Computed values

Crystal; Symmetry; System; Theory; Remark; Result; experimental value
In6NP4As; P3m1; neutral In_{P} (site 4 of 4), 36-atom supercell, referenced to the pure elements; WC; doubtful: it includes the strain energy of another functional's geometry; E_form 2.40 eV; -
AlInCaF6; P312; La_{Ca}, 1/6 substitution; WC; -; "M_tot per cell 1 μ_B; max. atomic spin moment ms 0.465 μ_B"; -
PtY2Si3; Fmmm; neutral Vac_{Y} (next to 4 Pt and 8 Si), 24-atom supercell; HSEsol+SOC; -; DOS within ~0.4 eV of EF 0.258 states/eV per atom; -
Mg2GeO4; I4_1/amd; -; GGA-PBEsol; -; median photon energy hν for optical transitions 10.66 eV; -
Pd5Se8; I-4m2; neutral Se_{i}, 26-atom supercell, Pd-rich conditions; MACE-MPA-0 (machine-learned potential); -; E_form 1.02 eV; -
chalcopyrite InCuTe2; -; Ti_{In}, 1/10 substitution; DD-PBE0; -; "calculated width of the largest electronic gap close to EF 0.808 eV; calculated energy separation between the highest filled and lowest empty states 0.808 eV; M_tot per cell 1 μ_B; max. atomic spin moment ms 0.946 μ_B"; undoped InCuTe2 (chalcopyrite, I-42d): band gap = 0.95 eV (298 K)
(010) InBiO3 surface; Pna2_1; film thickness 11.3 Å; r2SCAN+D3(BJ); -; surface energy per unit area 1.15 J m-2; -
ScSbO4; P21/c; -; HSE; -; mean atomic volume 11.8 Å^3/atom; -
WTa6; C2/m; -; PET-OMAD-S (machine-learned potential); -; mean atomic volume 17.4 Å^3/atom; -
(001) FeNaGe2O6 pyroxene surface; -; film thickness 10.5 Å; HSE; not the ground state; "nearest-neighbor distance averaged over all atoms 1.788 Å; distance between the top and bottom atomic planes of the slab 10.53 Å; shortest interatomic distance 1.661 Å"; -
Pb6S5Te; P-3m1; Cl_{S} (site 2 of 3), 1/15 substitution; r²SCAN; -; "lattice parameter a 4.293 Å; c 21.20 Å; average distance from the dopant site to its 6 nearest neighbors 3.167 Å; relative change in mean atomic volume 0.988 %"; -
(11-20) ordered Sn0.5Ge0.5Se0.5Te0.5 surface; R3m; film thickness 10.5 Å; GGA-PBEsol; -; ionization potential 4.50 eV; -
Sn3CdSe4; R-3m; neutral Vac_{Se} (next to 3 Cd and 3 Sn), 32-atom supercell, referenced to the pure elements; DFT-LDA; doubtful: it includes the strain energy of another functional's geometry; E_form 2.65 eV; -
Mg2SnSiP4; I-4; (100) surface, 5.8 Å film; GGA-PBEsol; -; surface energy per unit area 0.74 J m-2; -
RhSbS3; -; Sn_{Rh} in a sheet, 1/8 substitution; optPBE-vdW; doubtful: it includes the strain energy of another functional's geometry; energy of substitution 0.36 eV; -
ordered Mg0.2Cd0.8O; -; (001) film, ~9 Å thick, outermost Cd replaced by Zn; HSE12s; -; calculated smallest direct gap 2.480 eV; -
Pt4Co3W2; C2/m; -; PBEsol+SOC; -; "DOS within ~0.4 eV of EF 0.892 states/eV per atom; max. atomic spin moment ms 1.127 μ_B; magnitude of the largest atomic orbital magnetic moment 0.031 μ_B"; -
D024 Pt3Ti; -; Sn_{Ti} (site 2 of 2), 1/8 substitution; PET-OMat-S (machine-learned potential); -; energy of substitution 2.00 eV; -
InCu2BaS4; I-42m; neutral Vac_{Ba}, 32-atom supercell; HSE; doubtful: the average over energy may be far from the value at the Fermi level itself, and can even change the other way; DOS within ~0.4 eV of EF 0.283 states/eV per atom; -
TiAl2; P63/mmc; (10-10) surface, 8.8 Å film; HSEsol; -; DOS within ~0.2 eV of EF 0.393 states/eV per atom; -
(101) FeCo2 surface; I4/mcm; film thickness 5.1 Å; GGA-PBEsol; -; magnetization M 2.05 μB/atom; -
(10-10) Zr2Si surface; P-62m; film thickness 6.3 Å; AM05; doubtful: it includes the strain energy of another functional's geometry; surface energy per unit area 2.27 J m-2; -
Cu2TaTi3; P4/mmm; -; HSEsol; doubtful: this method may have relaxed the cell to another structure than the given one; DOS within ~0.4 eV of EF 0.759 states/eV per atom; -
NiBaO3; P6_3mc; Ti_{Ni}, 1/6 substitution; HSE; -; "calculated width of the largest electronic gap close to EF 3.137 eV; calculated energy separation between the highest filled and lowest empty states 3.137 eV"; -
Ga3Zn8Sr3; P-1; -; r²SCAN; -; DOS within ~0.4 eV of EF 0.386 states/eV per atom; -
AuHg3Pt4Zr; Fmm2; -; r2SCAN-L; doubtful: it includes the strain energy of another functional's geometry; enthalpy of formation -0.08 eV atom⁻¹; -
Sc3S4; I4/mmm; -; WC; -; DOS within ~0.4 eV of EF 0.304 states/eV per atom; -
PdAg5Sn2; P3m1; Li substituting for Ag (site 3 of 5), 5% Li; HISS; -; DOS within ~0.4 eV of EF 0.272 states/eV per atom; -
PbCdZn6Se8; P-42m; neutral Se vacancy (4-fold site), 32-atom cell, from the pure elements; BEEF-vdW; doubtful: it includes the strain energy of another functional's geometry; E_form 2.14 eV; -
(110) TaKN2 surface; I-42d; film thickness 6.1 Å; GGA-PBEsol; -; surface energy per unit area 1.79 J m-2; -
(100) AlMo surface; P4/nmm; film thickness 9.6 Å; GGA-PBEsol; -; calculated band-gap energy 0.00 eV; -
ordered InSbSe1.5Te1.5; P1; -; rVV10; -; DOS within ~0.4 eV of EF 0.335 states/eV per atom; -